Calculated properties

Compound  Symmetry  System  Theory  Remark  Result
Na₄NpO₅  I4/m  neutral Np antisite on the Na site (Np_Na), 30-atom cell  MS-PBEl  -  total spin magnetic moment of the cell 9 μ_B; largest local magnetic moment (spin contribution) 2.809 μ_B
4H-zinc sulphide  -  Sn-on-S substitution (Sn_S) (site 1 of 2), 1 in 16  r2SCAN  -  lattice constant a 3.814 Å; unit cell dimension c 12.75 Å; doped-site bond distance d_avg, averaged over the 4 nearest neighbours 2.564 Å; relative change in volume per atom 2.580 %
ZrBrCl  -  Se-on-Cl substitution (Se_Cl) in a sheet, 25% Se  HSE06  doubtful  calculated width of the largest electronic gap close to EF 0.644 eV
RbLiZnO₂(110)  C2/m  12.7 Å film  SevenNet-0 (machine-learned potential)  -  specific surface energy 0.63 J m-2
Mn₂Cl₂BrI  Cm  Ag-on-Mn substitution (Ag_Mn) (next to 3 Br and 3 Cl), 1 in 8  SOGGA  doubtful: it includes the strain energy of another functional's geometry  substitution energy 1.41 eV
In₃Sn(111)  Pm3̄m  8.1 Å film  r2SCAN+SOC  -  specific surface energy 0.30 J m-2
BaAg₄Zn  P6̄m2  -  MACE-MPA-0 (machine-learned potential)  -  shear modulus (VRH average) 17.40 GPa; isotropic Young's modulus in the Voigt–Reuss–Hill (VRH) scheme 46.54 GPa; second-order elastic constant C11 65.82 GPa; second-order elastic constant C12 33.25 GPa; second-order elastic constant C13 38.83 GPa; second-order elastic constant C33 80.68 GPa
RhIn₅  I4/mcm  neutral interstitial Rh (Rhᵢ), 24-atom cell  HISS  -  DOS near EF (about ±0.4 eV) 0.288 states/eV per atom